Within a mean-field microkinetic model on RPBE//rev-vdW-DF2 (worse than guessing on published processes), HfSi by thermal ALD from HfF4 (first pulse), SiH4 (second pulse) and H2 (third pulse) on the Si-terminated HfSi(210) surface (axes b < c < a) (doses: 10 Pa for 2 s then 100 Pa for 10 s then 100 Pa for 10 s, with 5 s purges) (remark: this model missed its lab check; some by-products' volatility is assumed; no growth of HfSi; that may be false, as this functional puts deposition too far uphill) is found to have a net Hf growth per cycle at 400 °C of 0.00 atoms/nm² and a net Si growth per cycle at 400 °C of 0.00 atoms/nm².